Calculated properties

Compound & Symmetry & Functional & Result \\
\hline
Ti3Si2N6 & R-3m & r2SCAN & net magnetic moment 0.00 μB per atom \\
scandium zirconium silicide (Sc$_2$ZrSi$_2$) & P4/mbm, no. 127 & r2SCAN & largest atomic moment 0.27 μB; magnetisation 0.00 T; size of the spin polarisation at Fermi level 0.00 %; lead of parallel spins over the best other order -5 meV per magnetic atom \\
BeZn$_2$Si$_3$As$_6$ & Fdd2, no. 43 & r2SCAN & bulk modulus 79 GPa \\
Pd8As & Cmmm & r2SCAN & shear modulus 53 GPa; Young's modulus 144 GPa \\
CuAl$_2$PN$_4$ & Pmn2$_1$, no. 31 & r²SCAN+rVV10 & formation energy -1.05 eV per atom \\
Zr2FeNiSb2 & I-42d & evGW0 & calculated band gap 0.63 eV \\
strontium hafnium nitride (Sr$_3$Hf$_4$N$_7$) & P2$_1$/m, no. 11 & r2SCAN & formation energy -1.63 eV per atom \\
alpha-GeTe & - & the study of doping limits (r²SCAN, against HSE06's band edges) & p-type doping limit above the valence-band top -0.41 eV; n-type doping limit below the conduction-band bottom 0.69 eV \\